DFT results

A free-standing 2D crystal of TiSSe (uniaxial strain of -1.2% in the sheet plane, transverse to the shortest primitive vector) was studied in r2SCAN meta-GGA, where its transverse in-plane strain ε_trans equals 0.229 %.